First-principles data

HSE06 predicts that Mg₃SnO₂(PO₄)₂ (P2₁/c, No. 14) has a theoretical least direct gap of 5.72 eV and a theoretical band gap with spin-orbit coupling of 5.62 eV.
r²SCAN+rVV10 gives the Cd₃ZnTe₄ (110) surface (Pmn2₁, No. 31) a surface energy of 0.35 J/m².